We ran HISS on the (110) WPt5Cu4 surface [P4/mmm, no. 123] (slab thickness = 7.8 Å) and found that its average DOS within approximately ±0.2 eV of the Fermi level is 0.318 states/eV per atom. When a (010)-oriented film of Pd6AuZn2 (approximately 11 Å in thickness, {001}-oriented with respect to the parent tetragonal axes) is calculated with HISS (remark: doubtful), the average DOS within approximately ±0.2 eV of the Fermi level is 0.304 states/eV per atom. When a sheet of NbSn2S6 [P-31m] (2 layers) is calculated with r2SCAN+D3(BJ), the average DOS within approximately ±0.2 eV of the Fermi level is 0.197 states/eV per atom. We ran DFT (r2SCAN) on NiCuF6 [R-3, no. 148] (remark: doubtful) and found that its average DOS within approximately ±0.2 eV of the Fermi level is 0.317 states/eV per atom, its electron spin polarization in an energy window around EF is -100 % and its highest spin magnetic moment among all atomic sites is 1.053 μ_B. When the (0001) Sc4Ir2Rh surface [R-3m, no. 166] (slab thickness = 21.9 Å) is calculated with r2SCAN+D3(BJ)-ATM+SOC, the average DOS within approximately ±0.2 eV of the Fermi level is 0.539 states/eV per atom. When the (110) Zr8Sn surface [I4/mmm, no. 139] (slab thickness = 20.4 Å) is calculated with DFT-LDA, the average DOS within approximately ±0.2 eV of the Fermi level is 1.434 states/eV per atom. We ran LDA (VWN) on the (110) La3AuZn2 surface [P4/mmm, no. 123] (slab thickness = 10.5 Å) and found that its average DOS within approximately ±0.2 eV of the Fermi level is 1.002 states/eV per atom. We ran r2SCAN+rVV10 on the (010) FePt3Ni4 surface [Immm, no. 71] (slab thickness = 5.6 Å) and found that its average DOS within approximately ±0.2 eV of the Fermi level is 1.028 states/eV per atom and its highest spin magnetic moment among all atomic sites is 3.535 μ_B.